## monoclinic In₂AlP₃ in C2/m, monoclinic
r2SCAN results
cell length a: 6.120 angstrom
unit-cell edge length b: 4.485 angstrom
unit cell dimension c: 8.733 angstrom
density: 4.879 g/cm3
average nearest-neighbor distance: 2.517 angstrom
cell angle beta (conventional cell): 97.06 °

## monoclinic silicon tetrafluoride in C2/c, monoclinic
HSE06+BSE results
ground-state direct-exciton binding energy: 3.293 eV
optical gap (lowest bright exciton): 8.088 eV
n_BSE(589 nm): 1.358

## CoNi3Ge2 in P4mm, on the lattice of PtNi3Ge2
LDA results
net magnetization: 0.0 μB per atom

## hexagonal MgAu₂Ga in P6₃/mmc, hexagonal
MN12-L results
theoretical electronic band gap: 0.0 eV

## zinc-blende ZnPo
PBEsol+SOC results
theoretical electronic band gap: 0.0 eV

## TiMnCo2 in P4/mmm
MS0 results
remark: doubtful
net magnetization: 1.3 μB per atom

## tetragonal HfPdAu in I4mm, tetragonal
BEEF-vdW results
N(E) within ~0.2 eV of EF: 0.379 states/eV per atom
mean Fermi speed: 5.521 10⁵ m/s

## tetragonal BaCuTeF in P4/nmm, tetragonal
r2SCAN+D3(BJ) results
directional harmonic mean hole mass ⟨1/mh*⟩⁻¹: 0.562 m_e

## Mg2YPO6 in R3
HSE06 results
effective mass of electrons: 1.18 m_e

## Sr2MgSn3 in Cm
vdW-DF3-opt1 results
N(E) within ~0.2 eV of EF: 0.263 states/eV per atom

## trigonal WCrSi₄C₆ in P3m1, trigonal, (0001) biaxial strain, ε = +2.4%
r2SCAN results
N(E) within ~0.4 eV of EF: 0.185 states/eV per atom
spin polarization near the Fermi level: 18.97 %
largest atomic spin magnetic moment: 2.294 μB
strain energy: 19.65 meV per atom
mean in-plane stress σ∥ (positive = tensile): 11.56 GPa

## tetragonal Co₄AgSn₅ in P4/mmm, tetragonal
rev-vdW-DF2 results
net magnetization: 0.2 μB per atom